First-principles data

compound  symmetry  case  theory  remark  result
CsLiFeS2  Cmme  substitutional P on the S site, 1-in-12 replacement  r²SCAN+rVV10  -  substitutional energy 2.4 eV
WFe2Al  P4/mmm  (110) surface, 16.1 Å thick film  HSEsol  -  electronic density of states near the Fermi level (within about 0.2 eV) 0.270 states/eV per atom
ScFeIrRh  F-43m  (110) surface, 6.5 Å thick film  BEEF-vdW  doubtful: it includes the strain energy of another functional's geometry  E_surf 1.7 J/m2
Ba2Au3AgGa4  P-4m2  neutral antisite Ga on the Au sublattice (5-fold site), calculated in a cell of 30 atoms  HSEsol  -  electronic density of states near the Fermi level (within about 0.4 eV) 0.439 states/eV per atom
RbLaW2O8  C2/m  substitutional P on the O site (site 4 of 5), 1-in-16 replacement  DD-RSH-CAM  doubtful: differences from other cells or methods may come from unequal k-meshes, smearings or other settings  maximum local spin moment 0.406 Bohr magnetons
In4Ga2Te3Se3  P3m1  neutral antisite Ga on the Se sublattice (site 2 of 3), calculated in a cell of 36 atoms  DFT (LDA)  doubtful: the moment doesn't fit the electron count, so bands are partly filled on this k-mesh  total spin moment ms of the cell 0.750 Bohr magnetons; maximum local spin moment 0.214 Bohr magnetons
Sr2Au6Ge3  P31m  neutral vacant Au site (10-fold site), 33-atom simulation cell, with respect to the elemental phases  DFT-HSE06  doubtful: it includes the strain energy of another functional's geometry  defect formation enthalpy ΔHf 0.8 eV
MgCd2HgS4  Pm  Sb substituting for Mg, 1 in 4  DFT-r2SCAN  -  calculated largest Eg near the Fermi energy 1.317 eV; calculated E_gap (HOMO-LUMO) 0.000 eV
In5Ga3Se8  Pm  -  TM  -  calculated largest Eg near the Fermi energy 0.683 eV; calculated E_gap (HOMO-LUMO) 0.683 eV
Au2InSn3  P-6m2  Sb substituting for Sn (site 4 of 4), 1 in 18  r²SCAN+D3(BJ)-ATM  doubtful  substitutional energy 0.2 eV
Ba4AuAg2  C2/m  (010) surface, 12.0 Å thick film  r²SCAN+SOC  -  E_vac − EF 2.4 eV
CaAg4P2  P42/mnm  (001) surface, 6.1 Å film  optB88-vdW  doubtful  E_vac − EF 4.5 eV